First-principles data

According to r²SCAN+rVV10, the reaction Si-O + HF → Si-F + H-O of one molecule with one Si-O bond in a-CaMgSi2O6 (at one 1.62 Å bond picked for a low transition state, with the attacked Si bonded to 4 O, and the leaving O to 1 Si and 2 Mg at angles of 110° and 120° to the bond, before the molecule comes) (remark: a learned potential made the glass) has a Bader charge on Si at the site of attack of 3.23 e and a Bader effective charge of the departing O atom of -1.64 e.
According to r²SCAN+rVV10, the reaction Si-CH3 + HBr → Si-Br + CH4 of one molecule with one Si-CH3 bond in Si22C22O33H66 supercell representing low-k OSG (SiCOH) with one terminal methyl per Si (at one 1.84 Å bond picked as typical, with the attacked Si bonded to O at 1.62, O at 1.63, O at 1.63 and C at 1.84 Å, and the leaving C to 3 H and 1 Si at angles of 111°, 111° and 111° to the bond, at the transition state) (remark: the glass is a bond-switching model) has a Bader charge on Si at the site of attack of 3.16 e, a Bader effective charge of the departing C atom of -0.40 e, a partial charge (Bader) on the molecule's Br of -0.66 e and a QTAIM charge of the transferred H atom of 0.03 e.
At the r²SCAN+rVV10 level, the reaction Si-Si + HBr → Si-Br + H-Si of one molecule with one Si-Si bond in hydrogenated amorphous silicon (a-Si:H) containing 10% hydrogen (H12Si108 supercell) (at one 2.43 Å bond picked for a low transition state, with the attacked Si bonded to 4 Si, and the leaving Si to 4 Si at angles of 94°, 104° and 126° to the bond, before the molecule comes) (remark: a learned potential made the glass) shows a Bader charge on Si at the site of attack of 0.02 e and a Bader effective charge of the departing Si atom of -0.02 e.
According to r²SCAN+rVV10, the reaction Si-O + NH3 → Si-NH2 + H-O of one molecule with one Si-O bond in a-HfSiO4 (product structure from scission of a representative 1.62 Å bond in a 133° Si–O–Si bridge, target Si originally bound to 4 O, departing O to 2 Si) (remark: a learned potential made the glass; other bonds change too; the search may have missed a lower form) has a Bader charge on Si at the site of attack of 3.21 e, a Bader effective charge of the departing O atom of -1.45 e, a partial charge (Bader) on the molecule's N of -1.68 e and a QTAIM charge of the transferred H atom of 0.66 e.
At the r²SCAN+rVV10 level, the reaction Si-OH + CH3OH → Si-OCH3 + H2O of one molecule with one Si-OH bond in amorphous SiO2 with one OH group per six Si atoms (Si36O75H6 model) (at one 1.61 Å bond picked for a low transition state, with the attacked Si bonded to 4 O, and the leaving O to 1 H and 1 Si at an angle of 120° to the bond, before the molecule comes) (remark: the glass is a bond-switching model) shows a Bader charge on Si at the site of attack of 3.26 e and a Bader effective charge of the departing O atom of -1.46 e.
At the r²SCAN+rVV10 level, the reaction Si-C + HBr → Si-Br + H-C of one molecule with one Si-C bond in amorphous hydrogenated silicon carbide (a-SiC:H) containing 42 at.% hydrogen (Si40C44H60 model) (bond length 1.92 Å (representative site), attacked Si bonded to 4 C, leaving C bonded to 2 H and 2 Si, angles to the bond 103°, 109° and 120°, prior to molecule arrival) (remark: the glass is a bond-switching model) shows a Bader charge on Si at the site of attack of 2.67 e and a Bader effective charge of the departing C atom of -1.38 e.
According to r²SCAN+rVV10, the reaction Si-O + CH3OH → Si-OCH3 + H-O of one molecule with one Si-O bond in phosphosilicate glass (PSG) with P:Si = 1:8 (Si32P4O74 model) (at one 1.63 Å bond picked for a low transition state and for a low product, with the attacked Si bonded to 4 O, and the leaving O to 2 Si at an angle of 126° to the bond, at the transition state) (remark: the glass is a bond-switching model) has a Bader charge on Si at the site of attack of 3.26 e, a Bader effective charge of the departing O atom of -1.55 e, a partial charge (Bader) on the molecule's O of -1.32 e and a QTAIM charge of the transferred H atom of 0.65 e.
According to r²SCAN+rVV10, the reaction Si-O + HCl → Si-Cl + H-O of one molecule with one Si-O bond in a-Al2SiO5 (in the product state for a representative 1.59 Å Si–O bond, attacked Si coordinated by 4 O, leaving O by 1 Si and 1 Al at 143° to the bond) (remark: a learned potential made the glass; the molecule splits at another bond first) has a Bader charge on Si at the site of attack of 3.19 e, a Bader effective charge of the departing O atom of -1.42 e, a partial charge (Bader) on the molecule's Cl of -0.74 e and a QTAIM charge of the transferred H atom of 0.61 e.
At the r²SCAN+rVV10 level, the reaction Si-N + HBr → Si-Br + H-N of one molecule with one Si-N bond in amorphous SiOCN network in which 11% of the atoms are hydrogen (simulation cell Si40O40N18C10H14) (at one 1.74 Å bond picked as typical, with the attacked Si bonded to 3 O and 1 N, and the leaving N to 1 H and 2 Si at angles of 107° and 139° to the bond, before the molecule comes) (remark: the glass is a bond-switching model) shows a Bader charge on Si at the site of attack of 3.22 e and a Bader effective charge of the departing N atom of -1.96 e.
According to r²SCAN+rVV10, the reaction Si-N + H2S → Si-SH + H-N of one molecule with one Si-N bond in a-Si2N2O (at one 1.72 Å bond picked for a low transition state, with the attacked Si bonded to 1 O and 3 N, and the leaving N to 3 Si at angles of 87° and 122° to the bond, before the molecule comes) (remark: a learned potential made the glass) has a Bader charge on Si at the site of attack of 3.13 e and a Bader effective charge of the departing N atom of -2.29 e.
According to r²SCAN+rVV10, the reaction Si-O + NH3 → Si-NH2 + H-O of one molecule with one Si-O bond in a-Hf2Si2O5N2 (at the TS of one bond taken as typical, 1.59 Å long, attacked Si 4-fold coordinated by O, leaving O attached to 1 Si and 1 Hf at 129° from the bond) (remark: a learned potential made the glass; the highest of 2 saddles; a higher saddle may lie on the way) has a Bader charge on Si at the site of attack of 3.23 e, a Bader effective charge of the departing O atom of -1.41 e, a partial charge (Bader) on the molecule's N of -1.50 e and a QTAIM charge of the transferred H atom of 0.57 e.
At the r²SCAN+rVV10 level, the reaction Si-CH3 + HBr → Si-Br + CH4 of one molecule with one Si-CH3 bond in Si30C10O55H30 model of organosilicate glass (SiCOH) with a methyl-to-silicon ratio of 1:3 (transition-state structure for one Si–C bond (initially 1.84 Å) chosen for its low-lying TS, where the attacked Si has 3 O and 1 C neighbors and the leaving C has 3 H and 1 Si, at 111°, 111° and 111° to the bond) (remark: the glass is a bond-switching model) shows a Bader charge on Si at the site of attack of 3.17 e, a Bader effective charge of the departing C atom of -0.28 e, a partial charge (Bader) on the molecule's Br of -0.70 e and a QTAIM charge of the transferred H atom of -0.05 e.
According to r²SCAN+rVV10, the reaction Si-O + HCl → Si-Cl + H-O of one molecule with one Si-O bond in amorphous SiO2 of low density (at one 1.63 Å bond picked as typical, with the attacked Si bonded to 4 O, and the leaving O to 2 Si at an angle of 127° to the bond, with the molecule beside it, before it reacts) (remark: the glass is a bond-switching model) has a Bader charge on Si at the site of attack of 3.26 e, a Bader effective charge of the departing O atom of -1.62 e, a partial charge (Bader) on the molecule's Cl of -0.35 e and a QTAIM charge of the transferred H atom of 0.35 e.
At the r²SCAN+rVV10 level, the reaction Si-O + H2S → Si-SH + H-O of one molecule with one Si-O bond in porous carbon-doped oxide (SiCOH) with a methyl-to-silicon ratio of 2:3 (Si27C18O45H54 supercell) (activated complex for one scissile bond (1.61 Å, chosen for a low TS), attacked Si center bound to 4 O, leaving-group O to 2 Si at 146° to the scissile bond) (remark: the glass is a bond-switching model) shows a Bader charge on Si at the site of attack of 3.17 e, a Bader effective charge of the departing O atom of -1.53 e, a partial charge (Bader) on the molecule's S of -0.58 e and a QTAIM charge of the transferred H atom of 0.63 e.
At the r²SCAN+rVV10 level, the reaction Si-O + H2 → Si-H + H-O of one molecule with one Si-O bond in amorphous La2Si2O7 (at one 1.61 Å bond picked as typical, with the attacked Si bonded to 4 O, and the leaving O to 1 Si and 2 La at angles of 95° and 139° to the bond, in the product) (remark: a learned potential made the glass; other bonds change too; the attacked bond doesn't fully break) shows a Bader charge on Si at the site of attack of 3.14 e, a Bader effective charge of the departing O atom of -1.46 e, a Bader charge q of the attacking H from the incoming molecule of -0.69 e and a QTAIM charge of the transferred H atom of 0.63 e.
At the r²SCAN+rVV10 level, the reaction Si-O + NH3 → Si-NH2 + H-O of one molecule with one Si-O bond in amorphous SiO_x (x = 1.5) in a supercell of composition Si44O66 (at one 1.63 Å bond picked for a low transition state, with the attacked Si bonded to 3 O and 1 Si, and the leaving O to 2 Si at an angle of 157° to the bond, before the molecule comes) (remark: the glass is a bond-switching model) shows a Bader charge on Si at the site of attack of 2.76 e and a Bader effective charge of the departing O atom of -1.64 e.